tetragonal Al5 Mg2 Ti1 (I4/mmm) / r²SCAN / ρ × λ (worst axis): 17.0 ×10⁻¹⁶ Ω m²
orthorhombic P2 Sb1 Sc4 (Cmcm) / r²SCAN / ρ × λ (worst axis): 72.0 ×10⁻¹⁶ Ω m²
orthorhombic Rh2 Sb1 Si1 (Pmn21) / r²SCAN / ρ × λ (worst axis): 46.0 ×10⁻¹⁶ Ω m²
orthorhombic B4 Ce1 Cr1 (Pbam) / r²SCAN / ρ × λ (worst axis): 46.1 ×10⁻¹⁶ Ω m²
orthorhombic Ir1 N1 Ti3 (Cmcm) / r²SCAN / ρ × λ (worst axis): 41.3 ×10⁻¹⁶ Ω m²
triclinic Ga2 Mg4 Sn3 (P-1) / r²SCAN / ρ × λ (worst axis): 16.6 ×10⁻¹⁶ Ω m²
tetragonal Au2 Sr1 (I41/amd) / r²SCAN / ρ × λ (worst axis): 31.7 ×10⁻¹⁶ Ω m²
rhombohedral B2 Ca3 Ni6 Si1 (R-3m) / r²SCAN / ρ × λ (worst axis): 32.0 ×10⁻¹⁶ Ω m²
monoclinic Pd1 Rh1 Se4 Ti1 (Cm) / r²SCAN / ρ × λ (worst axis): 33.7 ×10⁻¹⁶ Ω m²
ThRu2Ge2 (I4/mmm) / r²SCAN / ρ × λ (worst axis): 22.8 ×10⁻¹⁶ Ω m²
tetragonal Cu3 La4 Sb8 (I-42m) / r2SCAN+rVV10 / ρ × λ (worst axis): 122 ×10⁻¹⁶ Ω m²
monoclinic Ge2 In1 Se3 Y6 (C2/m) / r2SCAN+rVV10 / ρ × λ (worst axis): 71.8 ×10⁻¹⁶ Ω m²
V2FeNi5 (Pbam) / r²SCAN / ρ × λ (worst axis): 24.2 ×10⁻¹⁶ Ω m² / transport spin polarization P_t: -5 %
tetragonal C1 Cr1 In1 Sc2 (P4/mmm) / r²SCAN / ρ × λ (worst axis): 22.6 ×10⁻¹⁶ Ω m²
orthorhombic Ba5 Pd1 Sr1 (Immm) / r²SCAN / ρ × λ (worst axis): 89.9 ×10⁻¹⁶ Ω m² / transport spin polarization P_t: 52 %
YMnGa4 (Cmcm) / r²SCAN / ρ × λ (worst axis): 30.1 ×10⁻¹⁶ Ω m²